First-principles data

- amorphous Al$_2$O$_3$ surface bearing 7.2 OH groups per nm², reaction O-H* + Mo(NMe2)4 → O-Mo(NMe2)3* + HNMe2 (Mo(NMe2)4 = tetrakis(dimethylamido)molybdenum), surface cell area 1.11 nm², p = 10 Pa: transition-state theory on r²SCAN+rVV10 (remark: this method missed its lab check on sticking probabilities; a lower path may exist; a lower, reacted state exists; a structure isn't fully relaxed; one patch of a glass that a learned potential made; the slab has a lower form) log10 of the net rate per site in s⁻¹, ignoring competing reactions (150 °C) 4.2, log10 of the net rate per site in s⁻¹, ignoring competing reactions (250 °C) 4.1, log10 of the net rate per site in s⁻¹, ignoring competing reactions (350 °C) 3.8, log10 of the net rate per site in s⁻¹, ignoring competing reactions (450 °C) 2.9
- methylated amorphous SiO2 (a model of SiOCH), with 2.8 Si-CH3 and 1.4 OH per nm², reaction [C2H3O2]* + Ru(dmbd)(CO)3 → [C2H3O2]Ru(dmbd)(CO)2* + CO (Ru(dmbd)(CO)3 = tricarbonyl(2,3-dimethylbutadiene)ruthenium) at a full inhibitor layer of acetic acid (bound by AcOH + OH* → C2H3O2* + H2O; 0.7 per nm²), 1.45 nm² cell, gas at 10 Pa: transition-state theory on optB88-vdW//r²SCAN+rVV10 (remark: not checked against measurements; from a constrained structure, not a true saddle; one patch of a glass that a learned potential made; the slab may have a lower form; with estimated vibrations) log10 of the net rate per site in s⁻¹, ignoring competing reactions (150 °C) -15.5, log10 of the net rate per site in s⁻¹, ignoring competing reactions (250 °C) -13.0, log10 of the net rate per site in s⁻¹, ignoring competing reactions (350 °C) -11.4